Cs2LuScSe4 [No. 166]
functional: HSEsol
conduction-band effective mass: 0.47 m0

MoFeGaC [No. 164]
functional: PET-OMat-S (machine-learned potential)
Voigt–Reuss–Hill shear modulus: 77.29 GPa
VRH-averaged elastic modulus E: 200.9 GPa
C11: 255.7 GPa
C12: 94.58 GPa
C13: 141.3 GPa
C33: 246.3 GPa